Simulation summary

Calculations on a Hf atom (in C6H18HfN3; bonded to 3 N, and to 3 O of the surface) of the adsorbed product of the step O-H* + Hf(NMe2)4 → O-Hf(NMe2)3* + HNMe2 on OH-terminated m-HfO2(001) (7.6 bridging OH nm⁻²) (coverage 0.95 × 10¹⁴ cm⁻²) with r²SCAN ΔSCF on r²SCAN+rVV10 geometries (remark: its lab check passed, but had no case like this; the product may have lower forms; less sure for a transition metal in a compound) yield a Hf 4f7/2 BE shift from the substrate signal of -0.81 eV, an initial-state component of the Hf 4f7/2 binding energy shift with respect to the substrate line of -0.87 eV and a final-state relaxation term in BE(Hf 4f7/2) − BE(substrate Hf 4f7/2) of 0.06 eV.